Calculated properties

MoNbTaW (P4mm), (110) facet, film 4.5 angstroms in thickness by vdW-DF-C09 => work function Φ 4.35 eV